Calculations on Ca2ZnIn3 in Cm, monoclinic with r2SCAN yield an electric field gradient (EFG) Vzz at zinc nuclei of 2.77 ×10²¹ V/m², a quadrupole asymmetry parameter for zinc of 0.07, an abs(CQ) for Zn of 8.18 MHz and a highest-frequency Zn NQR line of 2.45 MHz.
Calculations on C11H15ClN4O2 in P-1, triclinic with r²SCAN+rVV10 yield an energy separation between the two highest valence bands of 0.00 eV.
Calculations on boron monosulfide in R3m, rhombohedral with r²SCAN+rVV10 shifted to the HSE06 gap yield a long-wavelength index of refraction of 2.40, an electronic contribution to the dielectric constant of 5.74, a n at 589 nm of 2.47, a Δn (long-wavelength limit) of 0.361, an optical birefringence at 589 nm of 0.395 and an Abbe value of 28.
Calculations on C16H13Cl2P in P-1 with r²SCAN+rVV10 yield an energy separation between the two highest valence bands of 0.43 eV.
Calculations on Li6Sr3Nb2O11 in Pmma, orthorhombic with r2SCAN yield a Nb 4d PDOS per atom integrated over occupied states of 2.6, a barycentre of the filled part of the Nb 4d band referenced to the valence band edge Ev of -3.41 eV, an O 2p PDOS per atom integrated over occupied states of 5.2 and a barycentre of the filled part of the O 2p band referenced to the valence band edge Ev of -1.88 eV.
Calculations on YMgNi2Ga2 in P-3m1 with r2SCAN yield a bulk modulus of 100 GPa.
Calculations on CaYIrO6 in P-31c, trigonal with r2SCAN yield a magnetization M of 0.2 Bohr magnetons per atom.
Calculations on MgPtSn in Pnma with r2SCAN yield an unscreened Drude plasma energy of 4.57 eV, a smallest eigenvalue of the unscreened plasma frequency tensor of 3.77 eV, a ħω of the lowest plasmon of 15.41 eV, a negative of the ratio of the real to the imaginary part of the permittivity at 633 nm of 0.24, a solar absorptance αs (opaque) of 39 % and a visible light transmittance of a 10 nm film of 29 %.
With r2SCAN, we obtain for Ni5IrGe2 in Pbam, orthorhombic a magnetization M of 0.2 Bohr magnetons per atom.
With r2SCAN, we obtain for Ag3Au2Sn in Fddd, orthorhombic a ⟨ε2^inter⟩ (800–2500 nm) of 47.
Calculations on C17H20O3 in P-1, triclinic with r²SCAN+rVV10 yield a hole mass along an axis tilted 5° from [011] of 29 m0.
With r2SCAN, we obtain for Nb2Ir2Au in P4/mbm, tetragonal a plasma energy of 4.50 eV, a square root of the mean-square Fermi velocity of 4.42 ×10⁵ m/s, a ρ0 × λ of 12.1 ×10⁻¹⁶ Ω m², a smallest principal plasma frequency of 4.34 eV, a maximum plasma frequency of 4.79 eV and a ρ × λ (best axis) of 9.21 ×10⁻¹⁶ Ω m².
Calculations on Nb3Mo2 in I4/mmm, tetragonal with r2SCAN yield a Nb 4d partial density of states at the Fermi level per eV per Nb atom of 0.47 and a Mo 4d partial density of states at the Fermi level per eV per Mo atom of 0.54.
Calculations on MgPdSn in F-43m, cubic with r2SCAN yield a ⟨ε2^inter⟩ (800–2500 nm) of 20.
With r²SCAN+rVV10, we obtain for La2RhSe in R-3m, rhombohedral a V/N of 27 A^3/atom.
Calculations on the 119Sn Mössbauer resonance in YRuSn3 in I4mm, tetragonal with r2SCAN yield a site-averaged isomer shift δIS (CaSnO3 or SnO2 reference) of 2.00 mm/s.